DFT results

| compound | symmetry | case | functional | remark | result |
|---|---|---|---|---|---|
| wurtzite GaN | P63mc | Be on Ga's site next to a vacancy of Ga, charge -2, spin 1, about C1 symmetry, nucleus: Be with 4 N at 1.76 to 1.82 Å, part of the defect, 1.76 Å from the atom with the most spin | hybrid DFT (HSE06) | - | ⁹Be isotropic hyperfine interaction constant a 2.26 MHz; axial hyperfine constant (A∥ − a_iso)/2 of the ⁹Be nucleus -0.59 MHz; C_Q(⁹Be) 0.17 MHz; Voronoi spin population of the atom -0.005 electrons; N_s↑ − N_s↓ in the atom's PAW sphere -0.003 electrons; p-orbital spin population in the atom's PAW sphere -0.007 electrons |
| amorphous HfO2 on amorphous Al2O3 | - | O atom (bonded to 3 Hf at 2.04 to 2.16 Å; 5.1 Å from the defect's centre; 5.8 Å into the amorphous HfO2 from the other interface) at an O vacancy (charge -2; spin moment 2 μB; 5.1 Å into the amorphous HfO2 from the interface) in a stack | HSE06 ΔSCF | atoms' shifts narrowly missed their lab check; one small model of the interface; the mean of any spin-split line; includes a wider rearrangement of the stack | O 1s binding energy shift with respect to the same atom without the defect -0.35 eV |
| (CH3)2NNH2(a) → N(CH3)2(a) + NH2(a) on Mo(110) precovered with 2.9 × 10¹⁴ (CH3)3CN/cm² | - | 1.75 nm² cell | optB88-vdW//rev-vdW-DF2 | the same calculation in rev-vdW-DF2 missed its lab check on clean surfaces' barriers; any barrier to entering the layer is left out | transition-state energy referenced to the vapour-phase reactant -0.27 eV |
| adsorbate-free TiN(100) | - | ordered monolayer of the alcohol C12H26O (R-OH → RO* + ½ H2, R = dodecyl), 3.74 molecules per nm², 1 per cell | r2SCAN+rVV10 on rev-vdW-DF2 geometries | not checked against measurements | monolayer formation energy per molecule from the uncoated substrate and the vapor (negative values favorable) -2.45 eV; substrate workfunction (WF) before SAM deposition 2.80 eV |
| N2H4 adsorbed at Ru(0001) with 1.3 nm⁻² of pre-adsorbed chd | - | 1.59 nm² cell, chd: 1,3-cyclohexadiene | r2SCAN+rVV10//rev-vdW-DF2 | the same calculation in rev-vdW-DF2 missed its lab check on clean surfaces; the search may have missed a lower arrangement of the layer; the clean surface's cell may differ in width | change in adsorption energy relative to the clean surface (positive = weaker binding) 0.40 eV |
| cubic GaAs | - | Ti_{i}, charge +1, 3 unpaired electrons, no free-carrier scattering, 1e20 defects/cm³ | HSE06 (partly with r2SCAN force constants) + T-matrix and Boltzmann transport | the same calculation in r2SCAN missed its lab check on dopants that give free carriers; the defect's scattering is probably a little low; leaves out scattering by the defect's spin or reorientation | κ_L reduction at room temperature 33 %; added lattice thermal resistivity Δ(1/κ_L) at room temperature 11 m K/kW |
| PbZrO3 | Pbam | Cr on Zr's site | r2SCAN with HSE06 band edges | a further charge may be stable; this method missed its lab check | maximum stable charge state, q_max 2 e |
| HCOOH* → CHOH* + O* on Cp-precovered Ir(111) (1.9 Cp/nm²) | - | 1.61 nm² cell | r2SCAN+rVV10//rev-vdW-DF2 | not checked against measurements; the layer has a lower arrangement that the search missed | energy of reaction with all species adsorbed separately 0.10 eV |
| amorphous In-Ga-O with In:Ga = 1:5 | - | H atom (neighbours Ga at 1.62 Å (which has 4 O), Ga at 1.89 Å (4 O); nearest O at 2.48 and 2.63 Å) at an O vacancy with one H 3.2 Å away (charge -1; as H on metal; the missing O was bonded to 3 Ga; the metals nearest to the vacant site are Ga at 1.6 Å, In at 1.8 Å, Ga at 2.1 Å, Ga at 3.1 Å and Ga at 3.4 Å) | DFT (r2SCAN) | such values missed their lab check, which had only other elements; a learned potential made the glass; metals trap two of the electrons, and in HSE06 such forms are almost never as stable as charge +1 | ²H QCC (C_Q) 0.090 MHz; quadrupolar asymmetry parameter η_Q 0.04 |
| SiH3CH3* → SiH2CH3* + H* on Cl-precovered, Si-terminated tetragonal WSi2(112) (8.0 Cl/nm²) | - | 1.24 nm² cell | r2SCAN+rVV10//rev-vdW-DF2 | the same calculation in rev-vdW-DF2 missed its lab check on clean surfaces' barriers; the surface itself rearranges; the layer rearranges into a lower form than its reference; the layer has a lower arrangement that the search missed; counts from the reactant's rearranged layer; the top may be too high, as its layer is in a higher form than the reactant's; may include a further rebuilding of the surface | activation energy (E_a) relative to the adsorbed reactant state 1.81 eV |
| Sr atom inserted into amorphous Ta2O5 | - | charge +2, Fermi level at mid-gap, mean over cells' lowest sites | r2SCAN+rVV10 on r2SCAN geometries | not checked against measurements; a learned potential made the glass | solution energy relative to bulk Sr -6.37 eV; insertion energy relative to an isolated Sr atom -8.35 eV |
| OH on the Rh(111) surface at a hexafluoroacetylacetonate precoverage of 1.3 nm⁻² | - | 1.57 nm² cell, hfac: hexafluoroacetylacetonate | r2SCAN+rVV10//rev-vdW-DF2 | the same calculation in rev-vdW-DF2 missed its lab check on clean surfaces; the slab's lower magnetic state isn't used | formation energy referenced to gas-phase H2O and H2 -0.31 eV |
| V_Si near the interface of Hf0.5Zr0.5O2 over SiO2 on Si(001) | - | 1.7 Å into the Si from interface 1, the upper (001) face of Si against SiO2, at a site bonded to 4 Si | TASK | one site in one model; one charge is only metastable; a nearby site is lower; a lower state of another sort isn't counted; the defect moves or rebonds away from this site; includes a wider rearrangement of the stack; the same calculation in HSE06 missed its lab check | +2/+1 CTL with respect to the VBM of Si -0.12 eV; +1/0 CTL with respect to the VBM of Si -0.74 eV |
| α-Al2O3 | R-3c, rhombohedral | Mn_{Al}, charge +1, spin 3/2, about C3 symmetry | hybrid DFT (HSE06) | - | N↑ − N↓ summed over all Al atoms 0.03 electrons; N↑ − N↓ summed over all Mn atoms 2.94 electrons; N↑ − N↓ summed over all O atoms 0.03 electrons |
| PtAl2 | Fm-3m, cubic | fluorite-type structure, in tension along [211], other stresses relaxed | DFT (r2SCAN) | past the first instability in r2SCAN | d_min(Al–Al) at peak stress (neighbor pairs of the unstrained lattice) 2.83 Å; length of the longest original Al–Al bond at the stress maximum 3.33 Å; smallest platinum–aluminum separation at maximum stress between atoms that were neighbours at zero strain 2.54 Å; largest separation of initially neighbouring platinum and aluminum atoms at the highest stress reached 2.63 Å |
| Ti2AlN | P63/mmc | Ag migration by the vacancy mechanism, on Al's site, paired with a vacancy of Al | PBEsol on r2SCAN geometries | not checked against measurements | binding energy of the solute–vacancy pair (positive values mean binding) -0.04 eV |